- bare Ta(110), surface Ta atom (bonded to 10 Ta, and to 2 C of the adsorbate; level with the adsorbate-free surface's top heavy atom; one of 2 alike) beside intact adsorbed hexafluoroacetylacetone (enol), coverage 0.81 per nm²: r2SCAN ΔSCF on r2SCAN+rVV10 geometries (remark: its lab check passed, but had no case like this) core-level Ta 4f7/2 binding energy (from the Fermi level, calibrated to one measured line) 21.98 eV, core-level Ta 4f7/2 binding-energy shift (relative to the substrate's own line) 0.41 eV, initial-state part of the Ta 4f7/2 shift (relative to the substrate's own line) 0.43 eV, final-state (screening) part of the Ta 4f7/2 shift (relative to the substrate's own line) -0.02 eV